First-principles data

PBEsol predicts that In and La co-doped wurtzite AlN (4.17% and 4.17% of cation sites, respectively) (single-domain, fully relaxed Al$_{44}$In$_{2}$La$_{2}$N$_{48}$ supercell, one special quasi-random structure) (remark: the same calculation in r2SCAN+rVV10 missed its lab check) has a piezoelectric constant d33 of 6.6 pm/V, a piezoelectric constant d31 of -2.9 pm/V, a piezoelectric constant d15 of -4.6 pm/V and a piezoelectric constant d33,f of a clamped film (along c) of 4.74 pm/V.
r2SCAN predicts that Ga- and Nb-codoped o-Hf$_{0.5}$Zr$_{0.5}$O$_{2}$ (Pca2₁), Ga at 12.5% and Nb at 12.5% of the cation sublattice (stress-free, one Hf$_{12}$Zr$_{12}$Ga$_{4}$Nb$_{4}$O$_{64}$ SQS, monodomain, 1 = long axis, 3 = polarization direction with fluorite as the nonpolar reference) (remark: not checked against measurements; the polar phase is strongly distorted; uncertain, as one strain is very soft; functionals disagree widely) has a piezoelectric constant d33 of -8.8 pm/V.
r2SCAN+rVV10 predicts that wurtzite AlN doped with Ge (18.8% of cation sites), charge-compensated by cation vacancies (6.25% of cation sites) (single-domain, fully relaxed Al$_{36}$Ge$_{9}$N$_{48}$ supercell, one special quasi-random structure) (remark: this method missed its lab check) has a piezoelectric constant d33 of 5.6 pm/V, a piezoelectric constant d31 of -2.4 pm/V, a piezoelectric constant d15 of -2.9 pm/V and a piezoelectric constant d33,f of a clamped film (along c) of 4.31 pm/V.
LDA gives Ga and La co-doped wurtzite AlN (12.5% and 12.5% of cation sites, respectively) (single-domain, fully relaxed Al$_{36}$Ga$_{6}$La$_{6}$N$_{48}$ supercell, one special quasi-random structure) (remark: the same calculation in r2SCAN+rVV10 missed its lab check) a piezoelectric constant d33 of 8.0 pm/V, a piezoelectric constant d31 of -3.4 pm/V, a piezoelectric constant d15 of -7.8 pm/V and a piezoelectric constant d33,f of a clamped film (along c) of 5.47 pm/V.
PBEsol gives wurtzite AlN with 2.08% Be on the cation sublattice and 2.08% O on the anion sublattice (single-domain, fully relaxed Al$_{47}$BeN$_{47}$O supercell, one special quasi-random structure) (remark: the same calculation in r2SCAN+rVV10 missed its lab check) a piezoelectric constant d33 of 6.0 pm/V, a piezoelectric constant d31 of -2.5 pm/V, a piezoelectric constant d15 of -2.9 pm/V and a piezoelectric constant d33,f of a clamped film (along c) of 4.55 pm/V.
HSE06 gives Y,Ga-codoped polar orthorhombic (Pca2_1) ZrO$_{2}$ with Y on 6.25% and Ga on 6.25% of the cation sites and compensating vacancies on 3.12% of the O sites (stress-free, one Zr$_{28}$Y$_{2}$Ga$_{2}$O$_{62}$ SQS, monodomain, 1 = long axis, 3 = polarization direction with fluorite as the nonpolar reference) (remark: not checked against measurements; the polar phase is strongly distorted; functionals disagree widely) a piezoelectric constant d33 of -2.8 pm/V and a piezoelectric constant d33,f of a clamped film (along c) of -3.59 pm/V.
HSE06 gives wurtzite Al0.83Sc0.17N with O on 12.5% of the anion sites and compensating vacancies on 4.17% of the cation sites (stress-free, one quasi-random Al38Sc8N42O6 cell, single domain) (remark: the same calculation in r2SCAN+rVV10 missed its lab check) a piezoelectric constant d33 of 15.2 pm/V, a piezoelectric constant d31 of -5.9 pm/V, a piezoelectric constant d15 of -2.6 pm/V and a piezoelectric constant d33,f of a clamped film (along c) of 9.32 pm/V.
PBEsol predicts that wurtzite-type GaN with boron substituted on 25% of the cation sites (single-domain, fully relaxed Ga$_{36}$B$_{12}$N$_{48}$ supercell, one special quasi-random structure) (remark: the same calculation in r2SCAN+rVV10 missed its lab check) has a piezoelectric constant d33 of 0.6 pm/V, a piezoelectric constant d31 of -0.9 pm/V, a piezoelectric constant d15 of -1.9 pm/V and a piezoelectric constant d33,f of a clamped film (along c) of 0.18 pm/V.
r2SCAN predicts that wurtzite AlN doped with In (16.7% of all cation sites), with the dopants restricted to alternating c-planes (variable-cell relaxation to zero stress, Al$_{40}$In$_{8}$N$_{48}$ supercell, single-domain state) (remark: the same calculation in r2SCAN+rVV10 missed its lab check) has a piezoelectric constant d33 of 4.7 pm/V, a piezoelectric constant d31 of -2.1 pm/V, a piezoelectric constant d15 of -3.4 pm/V and a piezoelectric constant d33,f of a clamped film (along c) of 3.49 pm/V.
HSE06 predicts that polar orthorhombic (Pca21) Hf0.5Zr0.5O2 with La on 12.5% of the cation sites and W on 6.25% of the cation sites (stress-free, one quasi-random Hf13Zr13La4W2O64 cell, single domain, axis 1 the long one and 3 along the polarization as counted from fluorite) (remark: not checked against measurements) has a piezoelectric constant d33 of -3.9 pm/V, a piezoelectric constant d31 of -17.4 pm/V, a piezoelectric constant d32 of 1.9 pm/V, a piezoelectric constant d15 of -8.4 pm/V, a piezoelectric constant d24 of 4.2 pm/V and a piezoelectric constant d33,f of a clamped film (along c) of -5.86 pm/V.
r2SCAN+rVV10 predicts that La,Ce-codoped polar orthorhombic (Pca2_1) HfO$_{2}$ with La on 12.5% and Ce on 6.25% of the cation sites and compensating vacancies on 3.12% of the O sites (stress-free, one Hf$_{26}$La$_{4}$Ce$_{2}$O$_{62}$ SQS, monodomain, 1 = long axis, 3 = polarization direction with fluorite as the nonpolar reference) (remark: not checked against measurements; the polar phase is strongly distorted) has a piezoelectric constant d33 of -1.0 pm/V, a piezoelectric constant d31 of -1.4 pm/V, a piezoelectric constant d32 of -1.1 pm/V, a piezoelectric constant d15 of 1.7 pm/V, a piezoelectric constant d24 of 6.5 pm/V and a piezoelectric constant d33,f of a clamped film (along c) of -1.88 pm/V.
LDA predicts that La,Ge-codoped polar orthorhombic (Pca2_1) ZrO$_{2}$ with La on 6.25% and Ge on 3.12% of the cation sites and compensating vacancies on 1.56% of the O sites (stress-free, one Zr$_{29}$La$_{2}$GeO$_{63}$ SQS, monodomain, 1 = long axis, 3 = polarization direction with fluorite as the nonpolar reference) (remark: not checked against measurements; uncertain, as one strain is very soft) has a piezoelectric constant d33 of -2.8 pm/V, a piezoelectric constant d31 of 1.0 pm/V, a piezoelectric constant d32 of -2.7 pm/V, a piezoelectric constant d15 of 7.5 pm/V and a piezoelectric constant d24 of 11.3 pm/V.
r2SCAN+rVV10 predicts that polar orthorhombic (Pca21) ZrO$_{2}$ with Lu on 12.5% of the cation sites and compensating vacancies on 3.12% of the O sites (stress-free, one Zr$_{28}$Lu$_{4}$O$_{62}$ SQS, monodomain, 1 = long axis, 3 = polarization direction with fluorite as the nonpolar reference) (remark: not checked against measurements; uncertain, as one strain is very soft; functionals disagree widely) has a piezoelectric constant d33 of -0.1 pm/V.
HSE06 gives wurtzite Al$_{0.67}$Sc$_{0.33}$N with 4.17% Ti on the cation sublattice and 4.17% C on the anion sublattice (single-domain, fully relaxed Al$_{30}$Sc$_{16}$Ti$_{2}$C$_{2}$N$_{46}$ supercell, one special quasi-random structure) (remark: the same calculation in r2SCAN+rVV10 missed its lab check) a piezoelectric constant d33 of 25.8 pm/V, a piezoelectric constant d31 of -9.0 pm/V, a piezoelectric constant d15 of -1.8 pm/V and a piezoelectric constant d33,f of a clamped film (along c) of 13.69 pm/V.
LDA gives polar o-ZrO$_{2}$ with 25% of the cations replaced by Sn (stress-free, one Zr$_{24}$Sn$_{8}$O$_{64}$ SQS, monodomain, 1 = long axis, 3 = polarization direction with fluorite as the nonpolar reference) (remark: not checked against measurements; uncertain, as one strain is very soft) a piezoelectric constant d33 of -5.8 pm/V, a piezoelectric constant d31 of -11.2 pm/V, a piezoelectric constant d32 of -1.4 pm/V, a piezoelectric constant d15 of -7.2 pm/V and a piezoelectric constant d24 of 4.5 pm/V.
HSE06 predicts that wurtzite-type AlN with chromium substituted on 8.33% of the cation sites (single-domain, fully relaxed Al$_{44}$Cr$_{4}$N$_{48}$ supercell, one special quasi-random structure) (remark: the same calculation in r2SCAN+rVV10 missed its lab check) has a piezoelectric constant d33 of 7.7 pm/V, a piezoelectric constant d31 of -2.9 pm/V, a piezoelectric constant d15 of -1.9 pm/V and a piezoelectric constant d33,f of a clamped film (along c) of 5.52 pm/V.
LDA gives wurtzite AlN with Ca on 4.17% of the cation sites and O on 4.17% of the anion sites (stress-free, one quasi-random Al46Ca2N46O2 cell, single domain) (remark: the same calculation in r2SCAN+rVV10 missed its lab check) a piezoelectric constant d33 of 7.3 pm/V, a piezoelectric constant d31 of -3.0 pm/V, a piezoelectric constant d15 of -3.5 pm/V and a piezoelectric constant d33,f of a clamped film (along c) of 5.23 pm/V.
r2SCAN gives wurtzite GaN with Y on 16.7% of the cation sites (stress-free, one quasi-random Ga40Y8N48 cell, single domain) (remark: the same calculation in r2SCAN+rVV10 missed its lab check) a piezoelectric constant d33 of 7.2 pm/V, a piezoelectric constant d31 of -3.2 pm/V, a piezoelectric constant d15 of -4.3 pm/V and a piezoelectric constant d33,f of a clamped film (along c) of 4.60 pm/V.
HSE06 gives Lu- and Nb-codoped o-HfO$_{2}$ (Pca2₁), Lu at 6.25% and Nb at 6.25% of the cation sublattice (stress-free, one Hf$_{28}$Lu$_{2}$Nb$_{2}$O$_{64}$ SQS, monodomain, 1 = long axis, 3 = polarization direction with fluorite as the nonpolar reference) (remark: not checked against measurements) a piezoelectric constant d33 of -1.6 pm/V, a piezoelectric constant d31 of -4.8 pm/V, a piezoelectric constant d32 of -1.5 pm/V, a piezoelectric constant d15 of -3.8 pm/V, a piezoelectric constant d24 of 6.2 pm/V and a piezoelectric constant d33,f of a clamped film (along c) of -3.25 pm/V.
PBEsol gives polar o-ZrO$_{2}$ with 12.5% of the cations replaced by Te (stress-free, one Zr$_{28}$Te$_{4}$O$_{64}$ SQS, monodomain, 1 = long axis, 3 = polarization direction with fluorite as the nonpolar reference) (remark: not checked against measurements) a piezoelectric constant d33 of -0.8 pm/V, a piezoelectric constant d31 of -3.3 pm/V, a piezoelectric constant d32 of -2.1 pm/V, a piezoelectric constant d15 of -4.9 pm/V, a piezoelectric constant d24 of 8.5 pm/V and a piezoelectric constant d33,f of a clamped film (along c) of -2.65 pm/V.
r2SCAN+rVV10 gives wurtzite-type Al$_{0.75}$Sc$_{0.25}$N with gadolinium substituted on 16.7% of the cation sites (single-domain, fully relaxed Al$_{28}$Sc$_{12}$Gd$_{8}$N$_{48}$ supercell, one special quasi-random structure) (remark: this method missed its lab check) a piezoelectric constant d33 of 22.7 pm/V, a piezoelectric constant d31 of -9.0 pm/V, a piezoelectric constant d15 of -4.0 pm/V and a piezoelectric constant d33,f of a clamped film (along c) of 11.52 pm/V.
HSE06 predicts that Ca and Hf co-doped wurtzite AlN (8.33% and 8.33% of cation sites, respectively) (single-domain, fully relaxed Al$_{40}$Ca$_{4}$Hf$_{4}$N$_{48}$ supercell, one special quasi-random structure) (remark: the same calculation in r2SCAN+rVV10 missed its lab check) has a piezoelectric constant d33 of 9.1 pm/V, a piezoelectric constant d31 of -3.6 pm/V, a piezoelectric constant d15 of -3.3 pm/V and a piezoelectric constant d33,f of a clamped film (along c) of 6.08 pm/V.
r2SCAN predicts that polar orthorhombic (Pca21) Hf$_{0.5}$Zr$_{0.5}$O$_{2}$ with Bi on 12.5% of the cation sites and compensating vacancies on 3.12% of the O sites (stress-free, one Hf$_{14}$Zr$_{14}$Bi$_{4}$O$_{62}$ SQS, monodomain, 1 = long axis, 3 = polarization direction with fluorite as the nonpolar reference) (remark: not checked against measurements) has a piezoelectric constant d33 of -2.6 pm/V, a piezoelectric constant d31 of -6.0 pm/V, a piezoelectric constant d32 of -3.0 pm/V, a piezoelectric constant d15 of -10.4 pm/V, a piezoelectric constant d24 of 8.0 pm/V and a piezoelectric constant d33,f of a clamped film (along c) of -5.14 pm/V.
r2SCAN gives polar orthorhombic (Pca21) HfO$_{2}$ with Cr on 6.25% of the cation sites and compensating vacancies on 1.56% of the O sites (stress-free, one Hf$_{30}$Cr$_{2}$O$_{63}$ SQS, monodomain, 1 = long axis, 3 = polarization direction with fluorite as the nonpolar reference) (remark: not checked against measurements) a piezoelectric constant d33 of -2.3 pm/V, a piezoelectric constant d31 of -3.4 pm/V, a piezoelectric constant d32 of -1.3 pm/V, a piezoelectric constant d15 of -4.1 pm/V, a piezoelectric constant d24 of 5.4 pm/V and a piezoelectric constant d33,f of a clamped film (along c) of -3.59 pm/V.
HSE06 gives wurtzite-phase GaN (stress-free, single domain) (remark: not checked against measurements) a piezoelectric constant d33 of 2.6 pm/V, a piezoelectric constant d31 of -1.3 pm/V, a piezoelectric constant d15 of -2.9 pm/V and a piezoelectric constant d33,f of a clamped film (along c) of 1.92 pm/V.
r2SCAN predicts that wurtzite AlN with B on 8.33% of the cation sites and Gd on 8.33% of the cation sites (stress-free, one quasi-random Al40B4Gd4N48 cell, single domain) (remark: the same calculation in r2SCAN+rVV10 missed its lab check) has a piezoelectric constant d33 of 7.0 pm/V, a piezoelectric constant d31 of -2.8 pm/V, a piezoelectric constant d15 of -3.0 pm/V and a piezoelectric constant d33,f of a clamped film (along c) of 5.04 pm/V.
r2SCAN predicts that wurtzite-type Al$_{0.75}$Sc$_{0.25}$N with lutetium substituted on 4.17% of the cation sites (single-domain, fully relaxed Al$_{34}$Sc$_{12}$Lu$_{2}$N$_{48}$ supercell, one special quasi-random structure) (remark: the same calculation in r2SCAN+rVV10 missed its lab check) has a piezoelectric constant d33 of 15.1 pm/V, a piezoelectric constant d31 of -5.7 pm/V, a piezoelectric constant d15 of -2.6 pm/V and a piezoelectric constant d33,f of a clamped film (along c) of 9.09 pm/V.
r2SCAN+rVV10 predicts that wurtzite-type Al$_{0.83}$Sc$_{0.17}$N with lanthanum substituted on 4.17% of the cation sites (single-domain, fully relaxed Al$_{38}$Sc$_{8}$La$_{2}$N$_{48}$ supercell, one special quasi-random structure) (remark: this method missed its lab check) has a piezoelectric constant d33 of 9.8 pm/V, a piezoelectric constant d31 of -4.0 pm/V, a piezoelectric constant d15 of -4.1 pm/V and a piezoelectric constant d33,f of a clamped film (along c) of 6.41 pm/V.
PBEsol predicts that Li and P co-doped wurtzite GaN (12.5% and 12.5% of cation sites, respectively) (single-domain, fully relaxed Ga$_{36}$Li$_{6}$P$_{6}$N$_{48}$ supercell, one special quasi-random structure) (remark: the same calculation in r2SCAN+rVV10 missed its lab check) has a piezoelectric constant d33 of 1.9 pm/V, a piezoelectric constant d31 of -1.3 pm/V, a piezoelectric constant d15 of -3.2 pm/V and a piezoelectric constant d33,f of a clamped film (along c) of 1.20 pm/V.
r2SCAN gives Mg and V co-doped wurtzite AlN (33.3% and 16.7% of cation sites, respectively) (single-domain, fully relaxed Al$_{24}$Mg$_{16}$V$_{8}$N$_{48}$ supercell, one special quasi-random structure) (remark: the same calculation in r2SCAN+rVV10 missed its lab check; functionals disagree widely) a piezoelectric constant d33 of 15.3 pm/V and a piezoelectric constant d33,f of a clamped film (along c) of 9.83 pm/V.
PBEsol predicts that Zn- and Mo-codoped o-ZrO$_{2}$ (Pca2₁), Zn at 3.12% and Mo at 3.12% of the cation sublattice (stress-free, one Zr$_{30}$ZnMoO$_{64}$ SQS, monodomain, 1 = long axis, 3 = polarization direction with fluorite as the nonpolar reference) (remark: not checked against measurements) has a piezoelectric constant d33 of -2.5 pm/V, a piezoelectric constant d31 of -5.3 pm/V, a piezoelectric constant d32 of -3.3 pm/V, a piezoelectric constant d15 of -4.2 pm/V, a piezoelectric constant d24 of 10.1 pm/V and a piezoelectric constant d33,f of a clamped film (along c) of -5.09 pm/V.
r2SCAN gives La,Ce-codoped polar orthorhombic (Pca2_1) ZrO$_{2}$ with La on 12.5% and Ce on 6.25% of the cation sites and compensating vacancies on 3.12% of the O sites (stress-free, one Zr$_{26}$La$_{4}$Ce$_{2}$O$_{62}$ SQS, monodomain, 1 = long axis, 3 = polarization direction with fluorite as the nonpolar reference) (remark: not checked against measurements; the polar phase is strongly distorted) a piezoelectric constant d33 of -0.8 pm/V, a piezoelectric constant d31 of -1.4 pm/V, a piezoelectric constant d32 of -1.5 pm/V, a piezoelectric constant d15 of 2.7 pm/V, a piezoelectric constant d24 of 8.4 pm/V and a piezoelectric constant d33,f of a clamped film (along c) of -1.79 pm/V.